formula & symmetry & case & functional & remark & highest Γ-point phonon frequency [cm^-1] \\
\hline
Zr$_3$IrCuNiAl$_3$ & P-6, #174 & - & PET-OMat-S (machine-learned potential) & without LO-TO splitting & 310 \\
SnPtS$_3$Se & Cm, #8 & +3% strain applied along the [001] axis & MACE-MPA-0+D3(BJ) (machine-learned potential) & without LO-TO splitting & 324 \\
Rb$_2$PdF$_5$ & P4/mmm, #123 & at 5 GPa & DFT-PBEsol & without LO-TO splitting & 564 \\
ScGaZnO4 & R3m & +1.5% biaxial strain in the (0001) plane, other dimensions held & DFT (r2SCAN) & without LO-TO splitting & 645 \\